First-principles data

A complex of an O monovacancy and a F-for-O substitution (V_O–F_O) in quartz-type germanium(IV) oxide (charge -1, atom: Ge with 3 O at 1.78 to 1.79 Å and 1 Ge at 2.48 Å, 1.5 Å from the defect) was studied in r2SCAN (remark: the vacancy's electrons may be shared out unevenly), where its ground-state Bader charge of Ge equals 1.84 e and its Bader charge difference Δq of Ge (defective minus pristine crystal) equals -0.68 e.
The band of the symmetric B-F stretch of F bonded to B (one mode per cell) at the reacting site before the step F* + BF2* → BF3 (earlier: BF3 dissociates at its bond to F) on bare Ir(111) (1.0 nm² cell) was studied in rev-vdW-DF2 (remark: not checked against measurements), where its IR intensity per cell with the field normal to the surface equals 160 km/mol.
Pca2₁ HfO2 with Al on 6.25% and Mo on 3.12% of the cation sites (stress-free, one quasi-random Hf29Al2MoO64 cell, single domain, axis 1 the long one and 3 along the polarization as counted from fluorite) was studied in r2SCAN (remark: not checked against measurements), where its elastic stiffness coefficient c11 (Voigt notation) equals 221 GPa, its elastic stiffness coefficient c22 (Voigt notation) equals 364 GPa, its elastic stiffness coefficient c33 (Voigt notation) equals 370 GPa, its elastic stiffness coefficient c23 (Voigt notation) equals 103 GPa, its elastic stiffness coefficient c13 (Voigt notation) equals 40 GPa and its elastic stiffness coefficient c12 (Voigt notation) equals 69 GPa.
The reaction Si2H6(g) + H* → Si2H5* + H2(g) (exchange with a surface group; the molecule's Si atom gives one of its own H atoms to the leaving group, and takes the surface's) at a surface Ge atom on hydrogen-covered germanium (110) surface (1.36 nm² cell) was studied in ωB97M-V//r2SCAN+rVV10 with a CCSD(T) cluster correction (remark: not checked against measurements), where its activation energy from the adsorbed state equals 2.27 eV, its apparent activation energy (TS relative to the separated reactants) equals 2.00 eV, its ΔE‡_rev (adsorbed products) equals 2.44 eV and its overall energy barrier including desorption (largest rise from any state to a later one) equals 2.27 eV.
The etch step (*N)2SiF2 + HF(g) + HF(g) → (*N)SiF3 + *NH + HF(g) (HF breaking the Si-N back bond, with a second HF as the proton's relay; once the site has reacted with 1 HF; the site also has a dative bond to *NH2) on β-Si3N4(0001) with 6.0 NH2 and 6.0 NH per nm² (1.50 nm² cell) was studied in ωB97M-V//r2SCAN+rVV10 (remark: not checked against measurements), where its reaction energy ΔE = E(separated products) − E(separated reactants) equals -0.71 eV and its ΔE from separated reactants to adsorbed products, prior to desorption equals -1.23 eV.
Ge on Si's site in RuSi in Pm-3m was studied in r2SCAN (remark: not checked against measurements), where its dissolution energy of Ge with elemental bulk Ge and Si as reference states equals 1.00 eV.
Within PBE0-D3(BJ)//ωB97X-D3(BJ), the gas-phase protolysis Ni(CH2CHCH2)Cp + CH3CH2OH → Ni(CH2CHCH2)(CH3CH2O) + CpH (remark: the same calculation in ωB97M-V missed its lab check on activation energies; the saddle lies below the separated products) is found to have a ΔH‡ (298 K, singlet path, vs. separated reactants) of 72.8 kJ mol⁻¹.
Within rev-vdW-DF2, an ordered monolayer of the phosphonic acid C11H25O3P (R-PO(OH)2 → RPO3H* + ½ H2, R = undecyl) on clean tantalum (110) surface (5.21 molecules per nm², 2 per cell) (remark: this kind of calculation missed its lab check; such tilts were far too large) is found to have an average angle between the molecular tails and the surface normal of 25 deg.